DFT results

[a dielectric-dependent hybrid + spin-orbit coupling] junction between PbZr0.5Ge0.5O3 and PbHf0.25Ti0.75O3, coherently strained to (001)-oriented SrTiO3: ΔE_v (PbZr0.5Ge0.5O3 relative to PbHf0.25Ti0.75O3) = -0.209 eV, computed band gap E_g of PbZr0.5Ge0.5O3 = 3.168 eV, computed band gap E_g of PbHf0.25Ti0.75O3 = 2.447 eV
[r²SCAN+rVV10] α2-Ti3Al(0001) with a hexagonal NbSe2(0001) overlayer: W_sep = 2.85 J m⁻², minimum distance across the interface d_min = 2.47 Å, ΔΦ (NbSe2 relative to Ti3Al) = 1.31 eV
[HSE06 + spin-orbit coupling] junction between AlAs0.5Sb0.5 and In0.375Al0.375Ga0.25As, coherently strained to (001)-oriented InP: ΔE_c (In0.375Al0.375Ga0.25As relative to AlAs0.5Sb0.5) = -0.519 eV, ΔE_v (AlAs0.5Sb0.5 relative to In0.375Al0.375Ga0.25As) = 0.124 eV, computed band gap E_g of AlAs0.5Sb0.5 = 1.566 eV, computed band gap E_g of In0.375Al0.375Ga0.25As = 1.171 eV
[HSE06 + spin-orbit coupling] Zn0.75Mg0.25Te/InAs on InAs(110): ΔE_v (Zn0.75Mg0.25Te relative to InAs) = -0.238 eV, computed band gap E_g of Zn0.75Mg0.25Te = 2.148 eV, computed band gap E_g of InAs = 0.300 eV
[r²SCAN+rVV10] monolayer WS2 on Ni(111): unrelaxed W_sep = 1.189 J m⁻², monolayer–substrate separation = 2.145 Å, work function Φ of the contact = 5.035 eV, change in E_vac after adding the 2D layer = -0.411 eV
[a dielectric-dependent hybrid + spin-orbit coupling] junction between NaSbO3 and LaAl0.5Sc0.5O3, coherently strained to (001)-oriented NaSbO3: ΔE_v (NaSbO3 relative to LaAl0.5Sc0.5O3) = -0.871 eV, computed band gap E_g of NaSbO3 = 3.815 eV, computed band gap E_g of LaAl0.5Sc0.5O3 = 5.647 eV
[r²SCAN+rVV10] cubic BaTe(100) with a hexagonal TaB2(10-12) overlayer (remark: this method failed a lab check: work of separation): W_sep = 1.34 J m⁻²
[r²SCAN+rVV10 with HSE06 band edges] Pt(001)/La-terminated X1 oxyorthosilicate-structured La2SiO5(010): electron barrier height = 3.43 eV